Simulation summary

According to DFT-HSE06, Zn at the Mg position in MgO in Fm-3m (charge +1, spin 1/2, about D2h symmetry, nucleus: O with 1 Zn at 2.02 Å and 5 Mg at 2.13 to 2.23 Å, with the most spin, mean of 2 alike) has a net p spin on the atom (in its PAW sphere) of 0.204 electrons. According to DFT-HSE06, Ti at the Hf position complexed with C at the O position in ferroelectric orthorhombic HfO2 (charge -1, spin 1/2, on the O site with 3 Hf at a mean 2.10 Å, about C1 symmetry, nucleus: O with 3 Hf at 2.04 to 2.14 Å, 2.73 Å from the atom with the most spin) (remark: this charge is never the stable one; the electron may be partly the host's own) has a net p spin on the atom (in its PAW sphere) of 0.029 electrons. At the DFT-HSE06 level, K at the Ga position in wurtzite GaN (charge -1, spin 1/2, about Cs symmetry, nucleus: N with 3 Ga at 1.94 to 1.96 Å and 1 K at 2.33 Å, with the most spin) shows a net p spin on the atom (in its PAW sphere) of 0.550 electrons. At the DFT-HSE06 level, Y at the Al position complexed with B at the Al position in wurtzite AlN in P6_3mc (charge -1, spin 1/2, about Cs symmetry, nucleus: N with 1 B at 1.59 Å and 3 Al at 1.91 to 1.92 Å, 1.59 Å from the atom with the most spin, mean of 2 alike) shows a net p spin on the atom (in its PAW sphere) of 0.013 electrons. According to DFT-HSE06, a Ga vacancy defect complexed with In at the Ga position in β-Ga2O3 (charge -2, spin 1/2, on the Ga site with 4 O at a mean 1.84 Å and the Ga site with 6 O at a mean 2.00 Å, about Cs symmetry, nucleus: O with 4 Ga at 1.87 to 2.10 Å, 2.72 Å from the atom with the most spin, mean of 2 alike) has a net p spin on the atom (in its PAW sphere) of 0.023 electrons. At the DFT-HSE06 level, Ir at the Si position in beta-Si3N4 (charge 0, spin 1/2, about Cs symmetry, nucleus: N with 2 Si at 1.69 to 1.71 Å and 1 Ir at 1.97 Å, 1.97 Å from the atom with the most spin, mean of 2 alike) shows a net p spin on the atom (in its PAW sphere) of 0.051 electrons. At the DFT-HSE06 level, Ru at the Zr position in baddeleyite (ZrO2) (charge -1, spin 1/2, about C1 symmetry, nucleus: O with 3 Zr at 2.14 to 2.26 Å and 1 Ru at 2.16 Å, 2.16 Å from the atom with the most spin) shows a net p spin on the atom (in its PAW sphere) of 0.011 electrons. According to DFT-HSE06, an O vacancy defect complexed with Ge at the Y position in cubic Y2O3 (charge -2, spin 1/2, on the Y site with 6 O at a mean 2.28 Å, about C1 symmetry, nucleus: O with 3 Y at 2.11 to 2.19 Å, 3.3 Å from the atom with the most spin) has a net p spin on the atom (in its PAW sphere) of 0.013 electrons. According to DFT-HSE06, an O vacancy defect complexed with Li at the Zn position in wurtzite ZnO in P6_3mc (charge 0, spin 1/2, about Cs symmetry, nucleus: O with 4 Zn at 1.94 to 2.00 Å, 3.22 Å from the atom with the most spin, mean of 2 alike) (remark: this charge is never the stable one) has a net p spin on the atom (in its PAW sphere) of 0.024 electrons. According to DFT-HSE06, substitutional N complexed with substitutional In in diamond-cubic Ge in Fd-3m (at the measured lattice, charge -1, spin 1/2, about C3v symmetry, nucleus: N with 3 Ge at 2.05 to 2.06 Å and 1 In at 2.32 Å, part of the defect, 2.05 Å from the atom with the most spin) (remark: the cell is far too small for this state; sensitive to the k-mesh) has a net p spin on the atom (in its PAW sphere) of -0.004 electrons. At the DFT-HSE06 level, N at the O position complexed with Ga at the Hf position in ordered Hf0.5Zr0.5O2 in Pc (polar orthorhombic phase, Hf and Zr in alternate (001) planes, charge +3, spin 1/2, on the O site with 1 Hf and 2 Zr at a mean 2.11 Å, about C1 symmetry, nucleus: O with 1 N at 1.30 Å, 1 Zr at 2.20 Å and 1 Hf at 2.42 Å, 1.3 Å from the atom with the most spin) shows a net p spin on the atom (in its PAW sphere) of 0.207 electrons. According to DFT-HSE06, a Pt interstitial in α-Al2O3 in R-3c (charge +1, spin 1/2, about C1 symmetry, nucleus: O with 4 Al at 1.91 to 2.06 Å and 1 Pt at 2.23 Å, 2.23 Å from the atom with the most spin) has a net p spin on the atom (in its PAW sphere) of 0.066 electrons.